DFT results

* a-InGaZnO4, O atom (neighbours Ga at 1.84 Å (which has 4 O), Ga at 1.89 Å (5 O), In at 2.14 Å (6 O)), melt-quench model no. 7, without defects, 1 eV smearing, energy calibration from the experimental ZnO peak position: r2SCAN with half a core hole (remark: such values missed their lab check; a learned potential made the glass) onset of the O K-edge absorption (where the cross-section reaches 0.25 Mb) 532.71 eV, centroid of the O K-edge absorption (over 528 to 548 eV) 538.99 eV, peak energy of the O K-edge absorption (1st of 3 peaks) 535.5 eV, peak energy of the O K-edge absorption (2nd of 3 peaks) 538.0 eV, peak energy of the O K-edge absorption (3rd of 3 peaks) 541.4 eV